Compound  System  Functional  Remark  ε(-1/-2) − E_VBM, In0.5Ga0.5As [eV]
In-vacancy defect close to the Al2O3-on-In0.5Ga0.5As(001) interface (In0.5Ga0.5As termination: As)  8.4 Å deep in In0.5Ga0.5As at the lower interface 2, As-terminated In0.5Ga0.5As(001)/Al2O3, 4 As neighbours  TASK  one site in one model; a metastable level in HSE06; a broken-symmetry spin state; the same calculation in HSE06 missed its lab check  0.31